Ni5Si3 [C2/c] by r2SCAN => first-neighbor distance r(Ni–Si) 2.26 angstrom
Sr3AsN [C2/m] by r2SCAN+rVV10 => first-neighbor distance r(Sr–N) 2.42 angstrom, first-neighbor distance r(Sr–As) 3.31 angstrom
Sn2In2Se5 [C2/m] by r2SCAN+rVV10 => first-neighbor distance r(In–Se) 2.51 angstrom, first-neighbor distance r(Sn–Se) 2.79 angstrom
CuY3Te2 [C2/m] by r2SCAN+rVV10 => first-neighbor distance r(Y–Cu) 2.84 angstrom, first-neighbor distance r(Y–Te) 3.02 angstrom
ScPd5P [P4/mmm] by r2SCAN => first-neighbor distance r(Pd–P) 2.43 angstrom, first-neighbor distance r(Sc–Pd) 2.79 angstrom
MoNpO4 [Cmmm] by r2SCAN+U => first-neighbor distance r(Mo–O) 2.09 angstrom, first-neighbor distance r(Np–O) 2.09 angstrom
Ni2NbSi2 [I4/mmm] by r2SCAN => first-neighbor distance r(Ni–Si) 2.23 angstrom, first-neighbor distance r(Nb–Si) 2.78 angstrom
Cd2UCs2As4 [C2/m] by r2SCAN+rVV10 => first-neighbor distance r(Cd–As) 2.65 angstrom, first-neighbor distance r(U–As) 2.81 angstrom, first-neighbor distance r(Cs–As) 3.66 angstrom
Ni4ZrB4 [P42/nmc] by r2SCAN => first-neighbor distance r(B–B) 1.72 angstrom, first-neighbor distance r(Ni–B) 2.05 angstrom, first-neighbor distance r(Zr–Ni) 2.81 angstrom
Au2ThP2 [P-3m1] by r2SCAN => first-neighbor distance r(Au–P) 2.50 angstrom, first-neighbor distance r(Th–P) 2.96 angstrom
Ti6NiIn2 [P-62m] by r2SCAN => first-neighbor distance r(Ti–Ni) 2.45 angstrom, first-neighbor distance r(Ti–In) 2.87 angstrom
Ga2AgMgCa [I-4m2] by r2SCAN => first-neighbor distance r(Ga–Ga) 2.48 angstrom, first-neighbor distance r(Ag–Ga) 2.73 angstrom, first-neighbor distance r(Mg–Ga) 2.73 angstrom, first-neighbor distance r(Ca–Ga) 3.21 angstrom
Ga3LaGe [Cmcm] by r2SCAN => first-neighbor distance r(Ga–Ge) 2.48 angstrom, first-neighbor distance r(Ga–Ga) 2.58 angstrom, first-neighbor distance r(La–Ga) 3.30 angstrom
CdAgSb [F-43m] by r2SCAN+rVV10 => first-neighbor distance r(Ag–Cd) 2.85 angstrom, first-neighbor distance r(Ag–Sb) 2.85 angstrom
Pu2YCs3Se6 [C2/m] by r2SCAN+rVV10 => first-neighbor distance r(Y–Se) 2.89 angstrom, first-neighbor distance r(Pu–Se) 2.94 angstrom, first-neighbor distance r(Cs–Se) 3.57 angstrom
Pt3MoW [C2/m] by r2SCAN => first-neighbor distance r(Mo–Pt) 2.69 angstrom, first-neighbor distance r(Pt–Pt) 2.70 angstrom, first-neighbor distance r(W–Pt) 2.74 angstrom
AgErGe [P-62m] by r2SCAN => first-neighbor distance r(Ag–Ge) 2.69 angstrom, first-neighbor distance r(Er–Ge) 2.94 angstrom
RhMgBa2 [R3m] by r2SCAN+rVV10 => first-neighbor distance r(Mg–Rh) 2.65 angstrom, first-neighbor distance r(Ba–Rh) 3.41 angstrom, first-neighbor distance r(Ba–Mg) 3.42 angstrom
TaCoIr2 [P4/mmm] by r2SCAN => first-neighbor distance r(Co–Ir) 2.69 angstrom, first-neighbor distance r(Ta–Ir) 2.69 angstrom
PuLi7O6 [R3] by r2SCAN+U => first-neighbor distance r(Li–O) 1.86 angstrom, first-neighbor distance r(Pu–O) 2.13 angstrom
PuLi12N6 [R-3] by r2SCAN => first-neighbor distance r(Li–N) 2.00 angstrom, first-neighbor distance r(Pu–N) 2.22 angstrom
Ba2PdO6H6 [P21/c] by r2SCAN => first-neighbor distance r(O–H) 0.97 angstrom, first-neighbor distance r(Pd–O) 2.03 angstrom, first-neighbor distance r(Ba–O) 2.69 angstrom
C24H28B2N4Ni [P-1] by r2SCAN+rVV10 => first-neighbor distance r(H–C) 1.08 angstrom, first-neighbor distance r(N–C) 1.34 angstrom, first-neighbor distance r(B–C) 1.62 angstrom, first-neighbor distance r(N–Ni) 1.88 angstrom
In5ZrMg2 [I4/mmm] by r2SCAN => first-neighbor distance r(In–In) 3.13 angstrom, first-neighbor distance r(Mg–In) 3.13 angstrom, first-neighbor distance r(Zr–In) 3.13 angstrom
OsNiAc2O8 [P-1] by r2SCAN+U => first-neighbor distance r(Os–O) 1.82 angstrom, first-neighbor distance r(Ni–O) 1.86 angstrom, first-neighbor distance r(Ac–O) 2.49 angstrom
InCu5Ge [P4/mmm] by r2SCAN => first-neighbor distance r(Cu–Ge) 2.41 angstrom, first-neighbor distance r(Cu–Cu) 2.67 angstrom, first-neighbor distance r(Cu–In) 2.67 angstrom
Sc4PS3 [Pm-3m] by r2SCAN => first-neighbor distance r(Sc–P) 2.62 angstrom, first-neighbor distance r(Sc–S) 2.62 angstrom
Sn3Mg [P63/mmc] by r2SCAN => first-neighbor distance r(Sn–Sn) 3.23 angstrom, first-neighbor distance r(Mg–Sn) 3.26 angstrom
In4Au5Ge [P1] by r2SCAN => first-neighbor distance r(Au–Ge) 2.56 angstrom, first-neighbor distance r(Au–In) 2.77 angstrom
ClO2F (chloryl fluoride) [Cc] by r2SCAN+rVV10 => first-neighbor distance r(Cl–O) 1.43 angstrom, first-neighbor distance r(Cl–F) 1.75 angstrom
RhScGe [Pnma] by r2SCAN => first-neighbor distance r(Rh–Ge) 2.48 angstrom, first-neighbor distance r(Sc–Ge) 2.85 angstrom
Pd2NiTi [P4/mmm] by r2SCAN => first-neighbor distance r(Ni–Pd) 2.68 angstrom, first-neighbor distance r(Ti–Pd) 2.68 angstrom